First-principles data

With DFT (PBE), we obtain for perovskite-type Mn4C (Pm-3m) (-3% biaxial strain in the (111) plane) (remark: doubtful) a density of states within about 0.2 eV of the Fermi level of 0.796 states/eV per atom, a spin polarisation near the Fermi level of 46.42 %, a largest spin moment on one atom of 3.135 μB, an energy relative to the unstrained cell of 26.17 meV/atom and a mean in-plane stress, positive in tension of -13.76 GPa.
With r2SCAN meta-GGA, we obtain for PtZn3Se3Te (P4/mmm) (remark: doubtful) a density of states within about 0.2 eV of the Fermi level of 0.213 states/eV per atom.
Calculations on MAB phase Mo2AlB2 with DFT (PBEsol) yield a density of states within about 0.2 eV of the Fermi level of 0.389 states/eV per atom, a shear modulus (Hill average) of 144.1 GPa, a Young's modulus (Hill average) of 362.7 GPa, a Poisson's ratio (Hill average) of 0.258, a longitudinal speed of sound in a polycrystal of 7.781 km/s and a transverse speed of sound in a polycrystal of 4.442 km/s.
With r2SCAN meta-GGA, we obtain for HfWO4 (Cmmm) a density of states within about 0.2 eV of the Fermi level of 0.685 states/eV per atom.
Calculations on CoZnTe2 (R3m) (+1.5% uniaxial strain along [1-100]) with DFT (PBE) yield a density of states within about 0.2 eV of the Fermi level of 0.510 states/eV per atom, a mean Fermi velocity of 3.627 10⁵ m/s, a spin polarisation near the Fermi level of -9.15 % and a largest spin moment on one atom of 1.740 μB.
With DFT (PBE), we obtain for CuRu3 (R-3m) (on the lattice of CuAl3) a density of states within about 0.2 eV of the Fermi level of 1.098 states/eV per atom.
Calculations on Hf3S2Se3Te (P3m1) with TPSS (remark: doubtful) yield a density of states within about 0.2 eV of the Fermi level of 0.134 states/eV per atom.
Calculations on ScAuGa (P63mc) with LAK yield a density of states within about 0.2 eV of the Fermi level of 0.569 states/eV per atom.